Simulation summary

rev-vdW-DF2 gives OH/RhAl(110) with mixed Al/Rh termination a minimum bond length from adsorbed-species oxygen to surface aluminum of 1.97 Å, a minimum bond length from adsorbed-species oxygen to surface rhodium of 2.37 Å and an O–H bond length in the adsorbate of 0.98 Å.
r²SCAN+rVV10 predicts that iPrOH adsorbed on bare α-Al2O3(0001) (coverage 0.73 per nm², intact) has a min. d(O–Al), adsorbate O to surface Al of 1.89 Å, a largest C-O bond length change upon adsorption of 0.049 Å and a largest C-C bond length change, adsorbed minus free molecule of -0.011 Å.